Simulation summary

Compound, Space group, Theory, Result
Sn3AsTe2, I4/mmm, r²SCAN+rVV10, reflectance (450 nm) 71 %; reflectance (550 nm) 74 %; reflectance (633 nm) 75 %; reflectance (650 nm) 75 %
SrNi4GeP2, P4/mmm, r²SCAN, field gradient Vzz (P) -1.46 ×10²¹ V/m²; field gradient's asymmetry (P) 0.00
CaAgMgF6, P4_2nm, r²SCAN, magnetic moment 0.00 μB/atom
KLaVS4, P-1, HSE06, theoretical band gap 1.74 eV
Ni9Ga2S2, I-4m2, r²SCAN, states at the Fermi level 0.61 per eV per atom
PdTiF6, R-3, r²SCAN, elastic constant (C11) 44.7 GPa; elastic constant (C12) -8.6 GPa; elastic constant (C13) 20.1 GPa; elastic constant (C33) 62.1 GPa; elastic constant (C44) 40.1 GPa; elastic constant (C14) -20.1 GPa
K2CaThO4, P2/m, r²SCAN, distance to the next valence band 0.41 eV
1T-Nb2CS2, -, r²SCAN+rVV10, wavelength (dip in reflectance) 700 nm; reflectance (dip in reflectance) 28 %
CaIn2S4, Imma, r²SCAN, elastic constant (C44) 33.9 GPa; elastic constant (C55) 29.0 GPa; elastic constant (C66) 13.8 GPa
MgCd3(CO3)4, R-3, r²SCAN shifted to the HSE06 gap, onset of direct absorption at 1 per μm 6.20 eV; theoretical onset above band gap 1.17 eV; onset of direct absorption at 10 per μm 6.77 eV; direct absorption at 589 nm 0.00 per μm; efficiency of an ideal solar cell 0.5 μm thick by direct absorption 0.0 %
CsAuO2, Cmcm, r²SCAN, energy above hull 0.0 meV/atom; cohesive energy 3.34 eV/atom; density 6.09 g/cm³; formation energy with spin-orbit coupling -0.924 eV/atom
Na2Al2SiS6, Cc, r²SCAN, electron mass (at 9° from the normal to the ab plane) 0.50 m_e; electron mass (along b) 0.62 m_e; electron mass (at 9° from a) 0.70 m_e
C19H13BrO2, P21, r²SCAN + spin-orbit coupling, valence spin splitting 0.00 meV; conduction spin splitting 1 meV
IrPdZnSn, I-4m2, r²SCAN, "electrons per atom (filled shells, Ir 5d) 8.4; band centre from the Fermi level (filled shells, Ir 5d) -2.91 eV; electrons per atom (filled shells, Pd 4d) 9.4; band centre from the Fermi level (filled shells, Pd 4d) -3.85 eV; electrons per atom (filled shells, Zn 3d) 10; band centre from the Fermi level (filled shells, Zn 3d) -7.89 eV"
ZrCoPdZn, F-43m, r²SCAN, volume 15.3 Å³/atom
Rb4Ce3USe8, R-3m, HSE06, theoretical band gap 1.20 eV